Mn3Si (P4/mmm) was studied in PBEsol+DMFT, where its maximum short-time (τ = 0) d-shell moment equals 2.461 Bohr magnetons and its quasiparticle mass renormalisation equals 2.875.

the Fe-Co compound FeCo (Amm2) was studied in PBEsol+DMFT, where its maximum short-time (τ = 0) d-shell moment equals 1.956 Bohr magnetons.